According to r2SCAN+rVV10, tetragonal CuCd2AlTe4 (I-4, tetragonal) has a bulk modulus of 50 GPa.
At the r2SCAN level, hexagonal Sc3P2Te (P63/mmc, hexagonal) shows a ratio of the second-greatest to the greatest of the three principal plasma energies of 1, a share of sunlight that a flat surface absorbs of 59 %, a transmittance of daylight through a film 10 nm thick of 43 %, a plasmonic quality −ε1/ε2 at 633 nm of 0.00, a reflectance at 633 nm of 31 % and a contrast of the reflectance between polarisations at 633 nm of 12 points.